formula	system	method	remark	initial-state O 1s core-level binding energy shift relative to the O average in the defect-free film [eV]	initial-state O 1s core-level binding energy shift relative to the same atom in the defect-free structure [eV]
amorphous form of InGaZnO4	O atom (bonded to 1 In, 1 Ga and 1 Zn; 3.45 Å from the defect) at an O vacancy (charge 0; the missing O was bonded to 2 In and 2 Zn; nearest metals In at 1.4 Å, Zn at 1.8 Å, In at 2.4 Å, Zn at 2.8 Å and In at 3.8 Å)	r2SCAN meta-GGA	not checked against measurements; a learned potential made the glass; with the core hole its sign may differ	-0.27	0.06